Calculated properties

r²SCAN molecular dynamics predicts that the recoil ejection of Cu from the surface of initially bare Cu(111), then modified (added H: 27.3 per nm²) (kick along the outward normal to the Cu atom, which has 9 Cu-Cu and 4 Cu-H bonds to the surface and lies 0.98 Å below the highest atom, 0.66 nm² cell at 0 K) (remark: not checked against measurements; may be off, as the trajectory didn't conserve energy well) has an estimated residual outward kinetic energy of CuH after escape, for a recoil energy of 6.027 eV of 0.28 eV.